Simulation summary

Calculations on Si3Ge (space group P-4m2) in which Cd replaces 6.25% of the Ge atoms (7.5×10²⁰ cm⁻³) (atomically ordered alloy, neutral dopants on a regular lattice, r2SCAN cell of the dopant-free crystal, SOC off) with HSE06 on r²SCAN geometries (remark: not checked against measurements; unreliable, as the coarse k-mesh may polarize the carriers falsely; its carriers are neither clearly free nor bound) yield a conduction band edge spin splitting (minority minus majority) of 0.010 eV.